Computed values

Q: What does HSE06 on r2SCAN geometries give for a Zn atom (bonded to 4 O; 2.44 Å from the defect) at interstitial H (charge -1; as a hydroxyl; nearest metals Zn at 2.4 Å, Ga at 2.5 Å, Ga at 2.7 Å, Zn at 2.9 Å and Zn at 2.9 Å) in non-crystalline InGaZnO$_{4}$ (remark: such values missed their lab check; a learned potential made the glass; it may ionize in a larger cell; metals trap two of the electrons, and in HSE06 such forms are almost never as stable as charge +1)?
A: The C_Q(⁶⁷Zn) is 13.9 MHz.

Q: What does r²SCAN give for a Zn atom (bonded to 4 O; 3.87 Å from the defect) at interstitial H (charge -1; as H on metal; nearest metals Zn at 1.6 Å, Zn at 1.7 Å, Ga at 2.3 Å, Zn at 2.9 Å and Zn at 3.0 Å) in amorphous In-Ga-Zn-O (In:Ga:Zn = 1:3:6) (remark: such values missed their lab check; a learned potential made the glass; usually not the lowest form at this charge)?
A: The C_Q(⁶⁷Zn) is 19.1 MHz and the asymmetry η$_{Q}$ of the quadrupole coupling tensor is 0.16.

Task: estimate the LAK on r2SCAN geometries result for a Zn atom (bonded to 4 O; 3.09 Å from the defect) at an O vacancy holding one H (charge -1; as H on metal; the missing O was bonded to 1 In, 1 Ga and 1 Zn; nearest metals Ga at 1.6 Å, In at 2.2 Å, Zn at 2.9 Å, In at 3.3 Å and In at 3.5 Å) in amorphous In-Ga-Zn-O (In:Ga:Zn = 5:1:6) (remark: such values missed their lab check; a learned potential made the glass; it may ionize in a larger cell; metals trap two of the electrons, and in HSE06 such forms are almost never as stable as charge +1).
Answer: C_Q(⁶⁷Zn) -17.8 MHz

Task: estimate the HSE06 on r2SCAN geometries result for a Zn atom (bonded to 4 O; 2.79 Å from the defect) at interstitial H (charge +1; as a hydroxyl; nearest metals Zn at 2.5 Å, In at 2.7 Å, Zn at 2.8 Å, Ga at 3.0 Å and Zn at 3.0 Å) in amorphous In-Ga-Zn-O (In:Ga:Zn = 1:3:2) (remark: such values missed their lab check; a learned potential made the glass).
Answer: C_Q(⁶⁷Zn) -22.8 MHz

Q: What does r²SCAN give for a Zn atom (bonded to 4 O at 1.95 to 2.07 Å) in amorphous In-Ga-Zn-O (In:Ga:Zn = 1:1:4) (defect-free, quenched sample 4) (remark: such values missed their lab check; a learned potential made the glass; the sign means little, as η is near 1)?
A: The C_Q(⁶⁷Zn) is -15.6 MHz and the asymmetry η$_{Q}$ of the quadrupole coupling tensor is 0.96.

Task: estimate the r2SCAN with semicore states result for a Zn atom (bonded to 4 O at 1.92 to 2.08 Å) in amorphous In-Ga-Zn-O (In:Ga:Zn = 4:1:1) (defect-free, quenched sample 3) (remark: such values missed their lab check; a learned potential made the glass).
Answer: C_Q(⁶⁷Zn) 24.5 MHz

Task: estimate the LAK on r2SCAN geometries result for a Zn atom (bonded to 5 O; 3.92 Å from the defect) at an O vacancy holding two H (charge 0; as two H on metals; the missing O was bonded to 3 In; nearest metals In at 2.0 Å, In at 2.2 Å, In at 2.5 Å, Zn at 2.6 Å and In at 3.6 Å) in amorphous In-Ga-Zn-O (In:Ga:Zn = 3:1:1) (remark: such values missed their lab check; a learned potential made the glass).
Answer: C_Q(⁶⁷Zn) 27.2 MHz

Q: What does r²SCAN give for a Zn atom (bonded to 4 O; 3.58 Å from the defect) at interstitial H (charge -1; as a hydroxyl; nearest metals Ga at 2.5 Å, Ga at 2.6 Å, Ga at 2.6 Å, In at 2.7 Å and Ga at 3.4 Å) in amorphous In-Ga-Zn-O (In:Ga:Zn = 1:2:1) (remark: such values missed their lab check; a learned potential made the glass; metals trap two of the electrons, and in HSE06 such forms are almost never as stable as charge +1; includes a lasting rearrangement of the glass)?
A: The C_Q(⁶⁷Zn) is 18.0 MHz and the asymmetry η$_{Q}$ of the quadrupole coupling tensor is 0.46.

Task: estimate the LAK on r2SCAN geometries result for a Zn atom (bonded to 4 O; 3.85 Å from the defect) at interstitial H (charge -1; as H on metal; nearest metals Zn at 1.7 Å, Zn at 1.7 Å, Ga at 2.5 Å, Zn at 3.0 Å and Ga at 3.2 Å) in amorphous In-Ga-Zn oxide (In:Ga:Zn = 1:1:2) (remark: such values missed their lab check; a learned potential made the glass; usually not the lowest form at this charge).
Answer: C_Q(⁶⁷Zn) -19.8 MHz

Q: What does HSE06 on r2SCAN geometries give for a Zn atom (bonded to 4 O at 1.90 to 2.09 Å) in amorphous In-Ga-Zn-O (In:Ga:Zn = 4:2:3) (defect-free, quenched sample 3) (remark: such values missed their lab check; a learned potential made the glass)?
A: The C_Q(⁶⁷Zn) is 20.2 MHz.

Task: estimate the LAK on r2SCAN geometries result for a Zn atom (bonded to 5 O; to 4 O without the defect; 3.50 Å from the defect) at an O vacancy (charge 0; the missing O was bonded to 4 In; nearest metals In at 1.9 Å, In at 2.2 Å, In at 2.6 Å, In at 2.7 Å and Zn at 3.2 Å) in amorphous In-Ga-Zn oxide (In:Ga:Zn = 2:1:1) (remark: such values missed their lab check; a learned potential made the glass; the sign means little, as η is near 1).
Answer: C_Q(⁶⁷Zn) -26.4 MHz

Task: estimate the LAK on r2SCAN geometries result for a Zn atom (bonded to 4 O; to 3 O without the defect; 2.43 Å from the defect) at interstitial H (charge +1; as a hydroxyl; nearest metals Zn at 2.4 Å, Zn at 2.4 Å, In at 2.7 Å, In at 3.4 Å and Ga at 3.5 Å) in amorphous In-Ga-Zn-O (In:Ga:Zn = 2:2:1) (remark: such values missed their lab check; a learned potential made the glass).
Answer: C_Q(⁶⁷Zn) -29.0 MHz

Q: What does HSE06 on r2SCAN geometries give for a Zn atom (bonded to 4 O; 3.25 Å from the defect) at interstitial H (charge +1; as a hydroxyl; nearest metals Zn at 2.3 Å, Zn at 2.4 Å, Zn at 2.5 Å, Zn at 2.8 Å and Zn at 3.2 Å) in amorphous Ga-Zn-O with Ga:Zn = 1:1 (remark: such values missed their lab check; a learned potential made the glass)?
A: The C_Q(⁶⁷Zn) is -16.0 MHz.

Q: What does LAK on r2SCAN geometries give for a Zn atom (bonded to 3 O; 2.88 Å from the defect) at an O vacancy (charge 0; the missing O was bonded to 1 In, 1 Ga and 1 Zn; nearest metals Zn at 1.7 Å, In at 1.8 Å, Ga at 2.4 Å, Zn at 2.9 Å and In at 3.2 Å) in amorphous In-Ga-Zn oxide (In:Ga:Zn = 2:1:2) (remark: such values missed their lab check; a learned potential made the glass)?
A: The C_Q(⁶⁷Zn) is 49.9 MHz.

Q: What does r²SCAN give for a Zn atom (bonded to 5 O at 2.01 to 2.18 Å) in amorphous In-Ga-Zn-O (In:Ga:Zn = 10:1:1) (defect-free, quenched sample 2) (remark: such values missed their lab check; a learned potential made the glass)?
A: The C_Q(⁶⁷Zn) is 25.5 MHz and the asymmetry η$_{Q}$ of the quadrupole coupling tensor is 0.54.

Q: What does LAK on r2SCAN geometries give for a Zn atom (bonded to 3 O; to 4 O without the defect; 2.47 Å from the defect) at an O vacancy (charge +2; the missing O was bonded to 1 In and 3 Zn; nearest metals Zn at 2.0 Å, Zn at 2.2 Å, Zn at 2.5 Å, In at 2.6 Å and Zn at 3.4 Å) in amorphous In-Zn-O with In:Zn = 1:1 (remark: such values missed their lab check; a learned potential made the glass)?
A: The C_Q(⁶⁷Zn) is 49.5 MHz.

Task: estimate the LAK on r2SCAN geometries result for a Zn atom (bonded to 4 O; 2.83 Å from the defect) at interstitial H (charge +1; as a hydroxyl; nearest metals Zn at 2.4 Å, Zn at 2.5 Å, Zn at 2.6 Å, In at 2.7 Å and Zn at 2.8 Å) in amorphous In-Zn-O with In:Zn = 1:3 (remark: such values missed their lab check; a learned potential made the glass; includes a lasting rearrangement of the glass).
Answer: C_Q(⁶⁷Zn) -23.1 MHz

Task: estimate the LAK on r2SCAN geometries result for a Zn atom (bonded to 4 O; 3.87 Å from the defect) at interstitial H (charge -1; as a hydroxyl; nearest metals Zn at 2.4 Å, In at 2.4 Å, In at 2.8 Å, Zn at 3.0 Å and In at 3.0 Å) in amorphous In-Zn oxide (In:Zn = 1:2) (remark: such values missed their lab check; a learned potential made the glass; it may ionize in a larger cell; metals trap two of the electrons, and in HSE06 such forms are almost never as stable as charge +1).
Answer: C_Q(⁶⁷Zn) 14.3 MHz

Task: estimate the HSE06 on r2SCAN geometries result for a Zn atom (bonded to 4 O; 2.95 Å from the defect) at an O vacancy holding two H (charge +2; as one H on metal and a hydroxyl; the missing O was bonded to 3 In; nearest metals In at 2.1 Å, In at 2.2 Å, In at 2.9 Å, Zn at 3.5 Å and In at 3.6 Å) in amorphous In-Zn-O with In:Zn = 1:5 (remark: such values missed their lab check; a learned potential made the glass).
Answer: C_Q(⁶⁷Zn) 33.0 MHz